Computed values

RPA+rSE@PBEsol//r2SCAN+rVV10 run on ZrCl4 on α-cristobalite SiO2(101) with 4.9 single silanols per nm², molecular adsorption, coverage 0.61 nm⁻² (remark: not checked against measurements) finished: E_slab+ads − E_slab − E_ads,free = -1.10 eV
ωB97M-V//r2SCAN+rVV10 run on C2H6/Si(100)-(2×1)-Cl (one Cl bonded to each dimer atom), molecular adsorption, coverage 0.85 nm⁻² (remark: not checked against measurements) finished: E_slab+ads − E_slab − E_ads,free = -0.19 eV